DFT results

According to HSE06 at r²SCAN's lattice, a pair made of a carbon dopant on an oxygen site and interstitial sodium (C$_{\mathrm{O}}$–Na$_{\mathrm{i}}$) in quartz (SiO$_{2}$) in P3$_{2}$21, No. 154 (charge -1, C1 symmetry, atom: the defect's C, with 3 Si as neighbours) has a single-atom (Einstein) wavenumber (stiffest axis, with all other atoms held) of 1055 cm-1.

According to DFT-r2SCAN, a pair made of a chlorine dopant on a carbon site and a vanadium dopant on a silicon site in 4H-SiC in P6$_{3}$mc, No. 186 (4H polytype, charge -1, Cs symmetry, atom: the defect's Cl, with 3 Si and 1 V as neighbours) has a single-atom (Einstein) wavenumber (stiffest axis, with all other atoms held) of 309 cm-1, a single-atom (Einstein) wavenumber (middle axis, with all other atoms held) of 300 cm-1 and a single-atom (Einstein) wavenumber (softest axis, with all other atoms held) of 253 cm-1.

At the DFT-r2SCAN level, a pair made of an antimony substitutional and interstitial hydrogen (Sb$_{\mathrm{Si}}$–H$_{\mathrm{i}}$) in diamond cubic Si in Fd$\bar{3}$m, No. 227 (charge 0, C3v symmetry, atom: the defect's H, with 1 Si as neighbours) shows a single-atom (Einstein) wavenumber (stiffest axis, with all other atoms held) of 1713 cm-1, a single-atom (Einstein) wavenumber (middle axis, with all other atoms held) of 799 cm-1 and a single-atom (Einstein) wavenumber (softest axis, with all other atoms held) of 797 cm-1.